At the DFT-PBE level, ScNbO4 [Cmmm] (+2.4% biaxial strain in the (010) plane) shows an electron band mass of 0.86 m_0.
In the lab, Si (diamond, Fd-3m) shows a highest zone-centre phonon of 15.56 THz (Raman spectroscopy). At the GFN1-xTB (tight binding) level, Si-II (remark: without LO-TO splitting) shows a highest-frequency Γ mode without LO–TO splitting of 295 cm^-1.
Experimentally, AlN (P63mc) has a C44 of 125 GPa, a Poisson's ratio of 0.238 (ceramic, hot pressed, 2 um grains, 1% voids), a Vickers hardness of 1230 kgf/mm², or 12.06 GPa (wurtzite), a longitudinal speed of sound of 10.73 km/s (ceramic, sample density 3.254 g/cm3), a transverse speed of sound of 6333 m/s (wurtzite) and a Debye temperature of 950 K. At the PET-OMat-S (machine-learned potential) level, AlN shows a C44 of 113.0 GPa, a Voigt-Reuss-Hill Poisson ratio ν_VRH of 0.231, a HV (empirical estimate) of 18.79 GPa, a vL (polycrystal) of 10.54 km s⁻¹, a transverse wave speed cT in a polycrystalline solid of 6.236 km s⁻¹ and a θD^el of 935.3 K.
According to PET-OMat-S (machine-learned potential), NbReSSe3 [P3m1] (remark: doubtful: it includes the strain energy of another functional's geometry) has an E_form of -0.48 eV per atom.